DFT results

* Th3Pt3Sb4 (I-43d): DFT-r2SCAN G 60 GPa, Young's modulus (Y) 155 GPa
* Ge15TaTe8Se8 (P1): DFT-HSE06 calculated Eg 0.4 eV